Within PBEsol (partly with r2SCAN force constants) + T-matrix and Boltzmann transport, an antimony-for-gallium substitution in ZnInGaO4 (R3m) (ordered structure, neutral defects at 1 × 10²⁰ cm⁻³, 300 K, RTA) (remark: the same calculation in r2SCAN missed its lab check; the real, disordered material conducts heat much less well) is found to have a phonon mean free path ℓ at which the normalised accumulated κ is 50% of 140 nm.